Crystal  Space group  Theory  V/N [Å³ per atom]
Cs2AgCuCl5  P4/mmm  r²SCAN+rVV10  29